r2SCAN gives Sc on Al's site next to Ti on Al's site in wurtzite AlN in P63mc (charge +1) (remark: such values missed their lab check, which had only other elements) an initial-state Al 2p core-level binding-energy shift relative to the perfect crystal, averaged over 2 atoms 2.7 Å from the defect center of 0.52 eV, an initial-state ΔBE(Al 2p) vs. defect-free crystal (single atom at r = 2.8 Å from defect center) of 0.58 eV, an initial-state ΔBE(Al 2p) vs. defect-free crystal (single atom at r = 3.5 Å from defect center) of 0.57 eV, an initial-state ΔBE(Al 2p) vs. defect-free crystal (single atom at r = 3.8 Å from defect center) of 0.72 eV, an initial-state ΔBE(Al 2p) vs. defect-free crystal (single atom at r = 4.1 Å from defect center) of 0.53 eV and an initial-state Al 2p core-level binding-energy shift relative to the perfect crystal, averaged over 2 atoms 4.4 Å from the defect center of 0.56 eV.